crystal & functional & remark & gate insulator density ρ$_{ins}$ [g/cm³] & insulator's high-frequency relative permittivity ε$_{∞}$ \\
\hline
amorphous Sn0.8Zr0.2O2 on 4H-SiC & r²SCAN & a learned potential made the glass & 5.962 & 4.070 \\
amorphous B$_{2}$O$_{3}$ on a 1L-MoTe$_{2}$ substrate & r²SCAN & a learned potential made the glass; this method failed its lab check & 1.553 & 1.930 \\
amorphous Er$_{0.7}$Hf$_{0.3}$O$_{1.65}$ on a 3C-SiC substrate & r²SCAN & a learned potential made the glass; this method failed its lab check & 8.955 & 3.889 \\
amorphous Mg$_{0.7}$B$_{0.3}$O$_{0.99}$N$_{0.11}$ on a GaN substrate & r²SCAN & a learned potential made the glass & 2.591 & 2.678 \\
amorphous YN$_{0.14}$O$_{1.29}$ on a 1L-WS$_{2}$ substrate & r²SCAN & a learned potential made the glass; this method failed its lab check & 4.941 & 4.064 \\
amorphous HfTiO$_{4}$ on an InAlAs$_{2}$ substrate & r²SCAN & a learned potential made the glass; this method failed its lab check & 6.182 & 4.397 \\
amorphous YN$_{0.27}$O$_{1.09}$ on a 4H-SiC substrate & r²SCAN & a learned potential made the glass & 4.859 & 4.306 \\
amorphous Ca$_{0.6}$Ti$_{0.4}$O$_{1.4}$ on a 4H-SiC substrate & r²SCAN & a learned potential made the glass & 3.073 & 3.454 \\
amorphous La$_{0.8}$Hf$_{0.2}$O$_{1.37}$N$_{0.15}$ on a Si substrate & r²SCAN & a learned potential made the glass; this method failed its lab check & 6.724 & 4.479 \\
amorphous Mg0.7Y0.3O1.15 on Si & r²SCAN & a learned potential made the glass; this method failed its lab check & 3.701 & 3.216 \\
amorphous Mg$_{0.8}$Al$_{0.2}$O$_{1.1}$ on a Si substrate & r²SCAN & a learned potential made the glass; this method failed its lab check & 2.866 & 2.799 \\
amorphous B$_{2}$O$_{3}$ on an InP substrate & r²SCAN & a learned potential made the glass; this method failed its lab check & 1.553 & 1.930 \\
amorphous Mg$_{0.6}$Ta$_{0.4}$O$_{1.6}$ on a 4H-SiC substrate & r²SCAN & a learned potential made the glass & 5.632 & 3.326 \\
amorphous La$_{0.9}$Y$_{0.1}$O$_{1.5}$ on a 4H-SiC substrate & r²SCAN & a learned potential made the glass & 5.864 & 4.096 \\
amorphous Zn$_{0.6}$Y$_{0.4}$O$_{1.2}$ on an AlGaAs$_{2}$ substrate & r²SCAN & a learned potential made the glass; this method failed its lab check & 5.219 & 3.886 \\
amorphous Mg$_{0.7}$Si$_{0.3}$O$_{0.95}$N$_{0.24}$ on a GaN substrate & r²SCAN & a learned potential made the glass & 2.810 & 2.908 \\
amorphous In0.8Si0.2O1.6 on GaN & r²SCAN & a learned potential made the glass & 5.724 & 3.761 \\
amorphous Ta0.7Ca0.3O1.49N0.37 on GaN & r²SCAN & a learned potential made the glass & 6.514 & 4.153 \\
amorphous Zr$_{0.8}$La$_{0.2}$O$_{1.9}$ on a 4H-SiC substrate & r²SCAN & a learned potential made the glass & 5.464 & 4.407 \\
amorphous P$_{0.7}$Si$_{0.3}$O$_{2.35}$ on a Si$_{3}$Ge substrate & r²SCAN & a learned potential made the glass; this method failed its lab check & 1.936 & 1.970 \\
amorphous ScTaO$_{4}$ on a 1L-MoS$_{2}$ substrate & r²SCAN & a learned potential made the glass; this method failed its lab check & 5.611 & 3.879 \\